When HCl adsorbed on the bare a-Al2O3 surface (a = amorphous) (coverage 0.90 per nm², reacted: split into Cl (on Al) and H (on O), 1 Cl-H bond opened) is calculated with RPBE-D3//r2SCAN+rVV10 (remark: not checked against measurements; one small patch, and a learned potential made the glass; other products may be lower), the reactive adsorption energy from the gas (negative if exothermic) is -2.15 eV.